| Compound | Space group | Case | Method | Remark | Surface energy [J m⁻²] |
|---|---|---|---|---|---|
| BaSi2 | P6/mmm, hexagonal | (11-20) slab, d_slab = 4.1 Å | DFT-r2SCAN | doubtful: it includes the strain energy of another functional's geometry | 0.53 |
| YScO3 | P3m1 | (11-20) surface, 5.3 Å film | DFT-PBEsol | doubtful: it includes the strain energy of another functional's geometry | 1.48 |
| Cd5S3Se2 | R3m, rhombohedral | (11-20) slab, d_slab = 8.5 Å | PET-OMAD-S (machine-learned potential) | - | 0.37 |
| Sr2Pb3 | P4/mbm, tetragonal | (100) slab, d_slab = 8.4 Å | r²SCAN+D3(BJ) | doubtful: it includes the strain energy of another functional's geometry | 0.68 |
| SiSe2 | I-42d, tetragonal | (110) slab, d_slab = 10.6 Å | DFT-PBE | - | 0.45 |
| Cd2SSe | R-3m, rhombohedral | (11-20) slab, d_slab = 5.9 Å | DFT-PBE | - | 0.60 |
| tetragonal SrHfO3 | I4/mcm, tetragonal | (100) slab, d_slab = 8.7 Å | DFT-PBE | - | 1.19 |
| scheelite-type YVO4 | I41/a | (001) surface, 5.7 Å film | PET-MAD-S 1.6 (machine-learned potential) | - | 0.81 |